r2SCAN gives Ga3Ni2 (No. 164) a theoretical density of 7.98 g/cm^3, an energy above the convex hull of competing phases of -41 meV per atom, an E_coh of 3.99 eV/atom and a density of states at the Fermi level of 0.26 per eV per atom.

r2SCAN predicts that Mo3U2Ge4 (No. 14) has a theoretical density of 10.81 g/cm^3, an energy above the convex hull of competing phases of 4 meV per atom, an E_coh of 5.14 eV/atom and a density of states at the Fermi level of 0.72 per eV per atom.

r2SCAN+rVV10 gives Zn2SnS4 (I-42m) a theoretical density of 4.07 g/cm^3 and an E_coh of 3.46 eV/atom.

r2SCAN gives Al6LaSr (No. 38) a theoretical density of 3.47 g/cm^3, an energy above the convex hull of competing phases of 18 meV per atom, an E_coh of 3.78 eV/atom and a density of states at the Fermi level of 0.33 per eV per atom.

r2SCAN gives Sc4Ba3O9 (No. 148) a theoretical density of 5.30 g/cm^3, an energy above the convex hull of competing phases of -15 meV per atom and an E_coh of 6.51 eV/atom.

r2SCAN gives PdSr2O3 (No. 71) a theoretical density of 6.05 g/cm^3, an energy above the convex hull of competing phases of -39 meV per atom and an E_coh of 4.98 eV/atom. When PdSr2O3 (Immm) is measured, the density is 6.06 g/cm³ (X-ray density, X-ray powder diffraction).

r2SCAN predicts that CaLiH3 (No. 127) has a theoretical density of 1.75 g/cm^3, an energy above the convex hull of competing phases of 30 meV per atom and an E_coh of 2.69 eV/atom.

r2SCAN predicts that CaTl2O4 (No. 227) has a theoretical density of 7.77 g/cm^3, an energy above the convex hull of competing phases of 21 meV per atom and an E_coh of 3.99 eV/atom.

r2SCAN+rVV10 predicts that ZrGeO4 (I41/a) has a theoretical density of 6.06 g/cm^3, an energy above the convex hull of competing phases of -15 meV per atom and an E_coh of 6.45 eV/atom.

r2SCAN predicts that Be3SrO4 (No. 190) has a theoretical density of 3.65 g/cm^3, an energy above the convex hull of competing phases of -10 meV per atom and an E_coh of 6.06 eV/atom.

r2SCAN predicts that LuLaSeS2 (No. 62) has a theoretical density of 6.07 g/cm^3, an energy above the convex hull of competing phases of 7 meV per atom and an E_coh of 5.71 eV/atom.

PBE gives Rh11La3Ba3 (No. 156) a theoretical density of 9.05 g/cm^3, an energy above the convex hull of competing phases of 31 meV per atom, an E_coh of 5.17 eV/atom and a density of states at the Fermi level of 0.86 per eV per atom.

r2SCAN+U predicts that Cr2CuO7 (No. 5) has a theoretical density of 3.46 g/cm^3 and an energy above the convex hull of competing phases of 24 meV per atom.

r2SCAN predicts that MgBa2H6 (No. 164) has a theoretical density of 3.99 g/cm^3, an energy above the convex hull of competing phases of -23 meV per atom and an E_coh of 2.77 eV/atom.

r2SCAN+rVV10 gives Tl2C2O4 (No. 14) a theoretical density of 6.76 g/cm^3, an energy above the convex hull of competing phases of 39 meV per atom and an E_coh of 5.09 eV/atom.

r2SCAN gives Zn11Mg2 (No. 200) a theoretical density of 6.46 g/cm^3, an energy above the convex hull of competing phases of -8 meV per atom, an E_coh of 1.59 eV/atom and a density of states at the Fermi level of 0.20 per eV per atom.

r2SCAN+rVV10 gives SnThSe3 (No. 62) a theoretical density of 6.94 g/cm^3, an energy above the convex hull of competing phases of 33 meV per atom and an E_coh of 4.97 eV/atom.

r2SCAN+rVV10 gives CsScTe2 (R-3m) a theoretical density of 5.07 g/cm^3, an energy above the convex hull of competing phases of -34 meV per atom and an E_coh of 3.98 eV/atom.

r2SCAN predicts that Ru2La3Ca (No. 191) has a theoretical density of 6.14 g/cm^3, an energy above the convex hull of competing phases of 130 meV per atom, an E_coh of 4.54 eV/atom and a density of states at the Fermi level of 0.69 per eV per atom.

r2SCAN gives Ag2Ba2O3 (No. 12) a theoretical density of 5.62 g/cm^3, an energy above the convex hull of competing phases of 96 meV per atom and an E_coh of 4.28 eV/atom.

r2SCAN predicts that Hf3InN2 (No. 194) (no spin) has a theoretical density of 12.53 g/cm^3, an E_coh of 6.55 eV/atom and a density of states at the Fermi level of 0.391 per eV per atom.

r2SCAN+U predicts that NiLiF4 (No. 12) has a theoretical density of 3.89 g/cm^3 and an energy above the convex hull of competing phases of 8 meV per atom.

r2SCAN predicts that HfRhPd2 (P4/mmm) has a theoretical density of 13.24 g/cm^3, an energy above the convex hull of competing phases of 29 meV per atom, an E_coh of 5.82 eV/atom and a density of states at the Fermi level of 0.73 per eV per atom.

r2SCAN predicts that VCo2Si (No. 225) has a theoretical density of 7.33 g/cm^3, an energy above the convex hull of competing phases of -59 meV per atom, an E_coh of 5.16 eV/atom and a density of states at the Fermi level of 0.67 per eV per atom.

r2SCAN+rVV10 predicts that SrLiBr3 (No. 62) has a theoretical density of 4.18 g/cm^3, an energy above the convex hull of competing phases of -7 meV per atom and an E_coh of 3.76 eV/atom.

PBE predicts that PtB (No. 194) has a theoretical density of 15.33 g/cm^3, an energy above the convex hull of competing phases of 258 meV per atom, an E_coh of 5.83 eV/atom and a density of states at the Fermi level of 0.47 per eV per atom. When it is measured, the density is 17.253 g/cm³ (X-ray).

r2SCAN gives GaAcSi (No. 109) a theoretical density of 7.29 g/cm^3, an E_coh of 4.39 eV/atom and a density of states at the Fermi level of 0.275 per eV per atom.

r2SCAN gives GaLaCaGeN4 (No. 82) (no spin) a theoretical density of 5.63 g/cm^3 and an E_coh of 4.87 eV/atom.

r2SCAN gives HoNi2P2 (I4/mmm) a theoretical density of 8.32 g/cm^3, an energy above the convex hull of competing phases of -7 meV per atom and a density of states at the Fermi level of 0.29 per eV per atom.

r2SCAN gives Be2La2SiO7 (No. 4) a theoretical density of 5.03 g/cm^3, an energy above the convex hull of competing phases of 60 meV per atom and an E_coh of 6.67 eV/atom.

r2SCAN gives SnCdNi2La4 (No. 26) a theoretical density of 6.64 g/cm^3, an energy above the convex hull of competing phases of 28 meV per atom, an E_coh of 4.15 eV/atom and a density of states at the Fermi level of 0.85 per eV per atom.

r2SCAN gives Al5Pt3NiDy (No. 8) a theoretical density of 9.92 g/cm^3, an energy above the convex hull of competing phases of 157 meV per atom and a density of states at the Fermi level of 0.15 per eV per atom.